amorphous InGaZnO4 (cooled at 3 K/ps), O atom (bonded to 2 In and 1 Zn; 2.28 Å from the defect) at an O vacancy holding two H (charge +2; as one H on metal and a hydroxyl; the missing O was bonded to 2 In and 1 Ga; nearest metals Ga at 1.9 Å, In at 2.0 Å, In at 2.3 Å, Ga at 3.3 Å and Zn at 3.6 Å)
functional: DFT (r2SCAN)
remark: such values missed their lab check; a learned potential made the glass
oxygen-17 quadrupolar coupling C_Q: 4.13 MHz
electric field gradient asymmetry parameter: 0.41

wurtzite Al0.75Sc0.25N doped with 4.17% Lu on the cation sites, no applied stress, one SQS realization with cell contents Al34Sc12Lu2N48
functional: r2SCAN+rVV10
remark: not checked against measurements
unit-cell edge length a: 3.245 angstrom
lattice constant c: 5.017 angstrom

MeSH adsorbed on amorphous SiO2 with 4.1 OH per nm², associative (non-dissociative) adsorption at 0.69 nm⁻²
functional: r2SCAN+rVV10
remark: one small patch, and a learned potential made the glass; the surface is metastable, as it has a lower form
O-H(surf)···S hydrogen bond length (shortest, H···S): 2.37 angstrom
maximum adsorption-induced S–C bond length change: 0.004 angstrom
maximum adsorption-induced S–H bond length change: 0.001 angstrom
maximum adsorption-induced C–H bond length change: 0.000 angstrom

the gas-phase dissociation PH2(NMe2) → PH(NMe2) + H
functional: B2GP-PLYP-D3(BJ)//ωB97X-D3(BJ)
remark: not checked against measurements
BDE at 0 K: 3.04 eV

non-crystalline HfO2 with 6.7 surface OH groups per square nanometer, reaction [C5H13O2Si]* + Ru(tmm)(CO)3 → [C5H13O2Si]Ru(tmm)(CO)2* + CO (Ru(tmm)(CO)3 = tricarbonyl(trimethylenemethane)ruthenium) at a full inhibitor layer of trimethoxy(propyl)silane (bound by Si(nPr)(OMe)3 + H* → SiC5H13O2* + CH4O; 2.5 per nm²), less one molecule per cell,, cell footprint 1.19 nm², gas pressure set to 10 Pa
functional: transition-state theory on HSE06-D3(BJ)//r2SCAN+rVV10
remark: not checked against measurements; an unconfirmed saddle; one patch of a glass that a learned potential made; with estimated vibrations
common logarithm of the net per-site reaction rate in s⁻¹ at 150 °C, competition from other reactions ignored: -15.4
common logarithm of the net per-site reaction rate in s⁻¹ at 250 °C, competition from other reactions ignored: -12.8
common logarithm of the net per-site reaction rate in s⁻¹ at 350 °C, competition from other reactions ignored: -11.0

bare Ru(0001) surface, reaction benzotriazole → C6H4N3* + H* (by N-H scission), cell footprint 1.01 nm², gas pressure set to 10 Pa
functional: transition-state theory on optB88-vdW//r2SCAN+rVV10
remark: r2SCAN+rVV10 missed its lab check on sticking probabilities; with estimated vibrations
log10 of the rate constant from the adsorbed state in s⁻¹ at 250 °C: 7.0

amorphous Si3N4 with 4.3 NH2 and 4.3 NH per 100 Å² of surface, reaction [C2H3O2]* + WCl5 → Cl* + [C2H3O2]WCl4 at a full inhibitor layer of acetic acid (bound by AcOH + NH2* → C2H3O2* + NH3; 4.3 per nm²), less one molecule per cell,, in-plane cell area 1.16 nm²
functional: r2SCAN+rVV10
remark: one patch of a glass that a learned potential made; the slab has a lower form
reacting W···O separation at the transition state: 2.10 angstrom
reacting Cl···Si separation at the transition state: 2.81 angstrom
reacting W···Cl separation at the transition state: 2.32 angstrom
reacting O···Si separation at the transition state: 2.41 angstrom

amorphous In-Zn oxide (In:Zn = 2:1), O atom (bonded to 3 In; 3.85 Å from the defect) at an O vacancy (charge 0; the missing O was bonded to 3 In; nearest metals In at 1.4 Å, In at 2.1 Å, In at 2.4 Å, In at 3.3 Å and In at 3.3 Å)
functional: HSE06 on r2SCAN geometries
remark: such values missed their lab check; a learned potential made the glass
oxygen-17 quadrupolar coupling C_Q: 5.61 MHz